DFT results

Compound & Space group & Functional & Result \\
\hline
YGaTe₂ & #166 & r²SCAN+rVV10 & orbital-resolved DOS at EF for Y 4d (eV⁻¹ per Y atom) 0.042; orbital-resolved DOS at EF for Ga 4s (eV⁻¹ per Ga atom) 0.001; orbital-resolved DOS at EF for Ga 4p (eV⁻¹ per Ga atom) 0.00; orbital-resolved DOS at EF for Te 5s (eV⁻¹ per Te atom) 0.00; orbital-resolved DOS at EF for Te 5p (eV⁻¹ per Te atom) 0.003 \\
LaCu₉Zn₃ & #12 & DFT (r2SCAN) & orbital-resolved DOS at EF for La 5d (eV⁻¹ per La atom) 1.43; orbital-resolved DOS at EF for La 4f (eV⁻¹ per La atom) 0.076; orbital-resolved DOS at EF for Cu 3d (eV⁻¹ per Cu atom) 0.12; orbital-resolved DOS at EF for Zn 3d (eV⁻¹ per Zn atom) 0.013 \\
Hf₂Pt₃Cu & #99 & DFT (r2SCAN) & orbital-resolved DOS at EF for Hf 5d (eV⁻¹ per Hf atom) 0.37; orbital-resolved DOS at EF for Pt 5d (eV⁻¹ per Pt atom) 0.12; orbital-resolved DOS at EF for Cu 3d (eV⁻¹ per Cu atom) 0.022 \\
AgGe₁₃Si₁₇P & #6 & DFT (r2SCAN) & orbital-resolved DOS at EF for Ag 4d (eV⁻¹ per Ag atom) 0.28; orbital-resolved DOS at EF for Ge 4s (eV⁻¹ per Ge atom) 0.011; orbital-resolved DOS at EF for Ge 4p (eV⁻¹ per Ge atom) 0.040; orbital-resolved DOS at EF for Si 3p (eV⁻¹ per Si atom) 0.13; orbital-resolved DOS at EF for P 3p (eV⁻¹ per P atom) 0.44 \\